| crystal | space group | case | theory | remark | result |
|---|---|---|---|---|---|
| gaseous Ge(O)H2 | - | name: dihydridooxogermanium | ωB97M-V//ωB97X-D3(BJ) | - | E(anion, optimized) − E(anion, neutral geometry) -0.57 eV |
| otherwise H-covered Si(001)-(2×1) with SB steps (rebonded) | - | reaction AsH3(g) → AsH2* + H* (dissociative adsorption) at the two atoms of the upper terrace's last dimer (bare Si and bare Si), 4.73 nm² simulation cell | transition-state theory on RPBE//r2SCAN+rVV10 | r2SCAN+rVV10 missed its lab check on barriers | log10 of the rate in s⁻¹ per unoccupied site for gas-phase reactant at 1 Torr crossing the barrier at 400 °C 0.8; log10 of the rate in s⁻¹ per unoccupied site for gas-phase reactant at 1 Torr crossing the barrier at 600 °C 1.2; log10 of the rate in s⁻¹ per unoccupied site for gas-phase reactant at 1 Torr crossing the barrier at 800 °C 1.5; log10 of the rate in s⁻¹ per unoccupied site for gas-phase reactant at 1 Torr crossing the barrier at 1000 °C 1.7; lg(k/s⁻¹), adsorbed state → TS, at 400 °C 9.9 |
| HCO adsorbed on the N/Ti-terminated TiN(100) surface | - | - | r2SCAN+rVV10//rev-vdW-DF2 | the same calculation in rev-vdW-DF2 missed its lab check | ΔE_form with CH₄, H₂O and H₂ gases as the energy reference 1.97 eV |
| loss of one Br atom from adsorbed AlBrI₃ to the surface, forming AlI₃* and Br*, on Al-terminated Al₃Ta(110) | - | - | optB88-vdW//rev-vdW-DF2 | this method puts whole depositions too far uphill; a bond is so stretched that an adsorbate may be little more than its pieces | Δ_rE for separately adsorbed species -0.62 eV |
| LaCp3 adsorbed on α-cristobalite SiO2(101) with 4.9 single silanols per nm² | - | undissociated, 0.61 molecules/nm² | RPBE-D3//r2SCAN+rVV10 | the same calculation in r2SCAN+rVV10 missed its lab check | electronic adsorption energy ΔE_ads, exothermic negative -1.31 eV |
| adsorbed SiHCl₃ on Si-terminated TaSi₂(101̄2) | - | - | r2SCAN+rVV10//rev-vdW-DF2 | the same calculation in rev-vdW-DF2 missed its lab check; some starts fell apart, so it may be short-lived | adsorbate binding energy (negative = attractive) -0.41 eV; ΔE_form with HCl, SiH₄ and H₂ gases as the energy reference -2.95 eV |
| I substituting for one Pt atom at a depth of 2.3 Å in Pt(111) | - | - | BEEF-vdW on rescaled rev-vdW-DF2 geometries | the same calculation in rev-vdW-DF2 missed its lab check on pure metals | substitutional formation energy E_f (μ_I from gaseous HI minus 1/2 H₂, μ_Pt from bulk solid Pt) 1.58 eV; solute segregation energy (zero at the corresponding site 4.6 Å deep, negative where this site is more stable) -0.46 eV |
| SO₂ adsorption complex on clean Ru(0001) | - | undissociated, 0.99 molecules/nm² | r2SCAN+rVV10 | - | shortest bond from adsorbate S to surface Ru 2.35 Å; shortest bond from adsorbate O to surface Ru 2.08 Å; largest S-O bond length change, adsorbed minus free molecule 0.128 Å |
| gas-phase dissociative electron attachment e⁻ + MoO2EtCl → MoO2Et + Cl⁻ | - | - | CCSD(T)//ωB97X-D3(BJ) | not checked against measurements; some of this molecule's thresholds have a large triples correction | thermochemical reaction threshold ΔE(0 K) 0.80 eV |
| 8-cation-layer α-Al₂O₃(0001) slab (corundum, R3̄c) in vacuum | - | indexing cell 4.8 × 4.8 × 13.0 Å, biaxial strain: +2%, adsorbates: none | one-shot HSE06 on r2SCAN+rVV10 orbitals and geometries | not checked against measurements; the k-mesh can miss a band edge | average ionization potential of the two surfaces 7.80 eV; electron affinity averaged over both surfaces 1.29 eV; calculated energy gap (counting any surface states) 6.50 eV |
| gaseous Mo(EtCp)(CO) | - | name: carbonyl(ethylcyclopentadienyl)molybdenum | B2GP-PLYP-D3(BJ)//ωB97X-D3(BJ) | not checked against measurements; spin-contaminated; a ground state's spin is unsure; an electronic state is unsure | adiabatic EA 0.66 eV |
| As occupying Si sites at the coincidence-lattice interface of tetragonal WSi₂(110) against Ta-terminated TaN(0001) (WC structure) | - | areal solute density 1/0.71 nm⁻², commensurate 4:9 surface cells, θ = 0.2°, ε(TaN) = 3.1%, 2.3% | RPBE | the same calculation in r2SCAN missed its lab check; an idealized interface, with no sites tried inside the TaN; the conductor would break within itself first | Rice-Wang change in cleavage work per impurity atom (negative when embrittling), impurity left on the WSi₂ side of the cleaved interface -0.94 eV |
| gaseous Sn(OtBu)4⁺ | - | doublet, rearranged, cation of: tetrakis(tert-butoxo)tin | ωB97X-D3(BJ) | - | Hirshfeld charge q(Sn) 0.77 e; Hirshfeld ρ_s(Sn) 0.01 |
| gas-phase dissociative ionization e⁻ + 2-C5F8 → CF3CFCCCF3 + F⁺ + 2 e⁻ | - | parent molecule: octafluoro-2-pentyne | ωB97M-V//ωB97X-D3(BJ) | - | thermochemical reaction threshold ΔE(0 K) 21.85 eV |
| B-niobium pentoxide | - | Ga incorporated on the Nb sublattice | r2SCAN | - | minimum Ga–O interatomic distance in charge state 0 1.85 Å; displacement of Ga from the lattice site in charge state 0 0.20 Å; minimum Ga–O interatomic distance in charge state -1 1.92 Å; displacement of Ga from the lattice site in charge state -1 0.17 Å; minimum Ga–O interatomic distance in charge state -2 1.91 Å; displacement of Ga from the lattice site in charge state -2 0.14 Å |
| Ta/N co-substituted polar orthorhombic HfO₂, Ta at 3.12% of the cation sublattice and N at 1.56% of the anion sublattice | - | σ = 0, Hf₃₁TaO₆₃N SQS (one configuration), monodomain, direction 1 = longest axis, direction 3 = +P defined from the fluorite structure | r2SCAN | not checked against measurements | elastic constant C11 385 GPa; elastic constant C22 419 GPa; elastic constant C33 415 GPa; elastic constant C23 134 GPa; elastic constant C13 110 GPa; elastic constant C12 145 GPa |
| interstitial H at the (101)[010] symmetric tilt grain boundary in θ-CuAl2 | - | one solute atom per 0.92 nm² | RPBE | not checked against measurements; a lower structure of the clean boundary exists | solute-induced change in the work of separation per solute atom in the Rice-Wang model, solute staying where cleavage leaves it (negative = embrittling) -0.12 eV |
| amorphous InGaZnO4 of low density (5.24 g/cm³) | - | O atom (bonded to 1 In and 2 Ga at 1.83 to 2.26 Å), defect-free, quenched sample 6 | HSE06 on r2SCAN geometries | such values missed their lab check; a learned potential made the glass | ¹⁷O C_Q 5.47 MHz |
| the reaction Mo(CH2CHCH2)Cp(CO)2* + O* → MoCp(CO)2* + CH2CH(CH2)O* on Mo(110) | - | - | optB88-vdW//rev-vdW-DF2 | this method puts whole depositions too far uphill | Δ_rE for separately adsorbed species 0.57 eV |
| nickel (Ni) | Fm3̄m | atomic S_ads on the (111) face, S* on the hcp site in the middle of the terrace (CN = 3 to terrace Ni), one adsorbate per 7.3 Å step length, non-reconstructed (332) vicinal slab, 11.3 Å terraces, close-packed B-step with a triangular microfacet | PBEsol | - | z − z(unrelaxed terrace) 1.56 Å; minimum S-Ni distance 2.11 Å |
| *SiClN(C(CH₃)(NCH₃))(CH₃) → *Me-amd + *SiCl on RuSi(110) (CsCl type, Ru/Si-term.) | - | Me-amd: N,N'-dimethylacetamidinate | harmonic transition-state theory on RPBE//rev-vdW-DF2 | - | log10 of the rate constant of the forward reaction in s⁻¹ at 200 °C 5.9; log10 of the rate constant of the forward reaction in s⁻¹ at 300 °C 7.1; log10 of the rate constant of the forward reaction in s⁻¹ at 400 °C 7.9; log10 of the reverse reaction rate per site in s⁻¹ at unit coverages and 300 °C 9.8 |
| conversion of surface-bound SiHOC(CH₃)(CHC(CH₃)(O)) to surface-bound SiOC(CH₃)(CHC(CH₃)(O)) plus one H adatom on the silicon-terminated (011) face of IrSi (b the shortest axis, c the longest) | - | - | harmonic transition-state theory on RPBE//rev-vdW-DF2 | - | log10 of the rate constant of the forward reaction in s⁻¹ at 200 °C 6.6; log10 of the rate constant of the forward reaction in s⁻¹ at 300 °C 7.8; log10 of the rate constant of the forward reaction in s⁻¹ at 400 °C 8.6; log10 of the reverse reaction rate per site in s⁻¹ at unit coverages and 300 °C 11.2 |
| gas-phase dissociation CH2FCH=CH2 → allyl + F | - | parent molecule: 3-fluoropropene, allyl: allyl radical | PBE0-D3(BJ)//ωB97X-D3(BJ) | not checked against measurements | bond cleavage energy at 0 K 4.00 eV |
| non-crystalline Ga-Zn oxide of metal composition Ga:Zn = 2:1 | - | O atom (bonded to 1 Ga and 2 Zn; 1.59 Å from the defect) at interstitial H (charge +1; as a hydroxyl; nearest metals Zn at 2.3 Å, Ga at 2.4 Å, Zn at 2.6 Å, Zn at 2.8 Å and Ga at 3.1 Å) | r2SCAN | such values missed their lab check; a learned potential made the glass | ¹⁷O C_Q 3.49 MHz; asymmetry parameter of the nuclear quadrupole interaction 0.74 |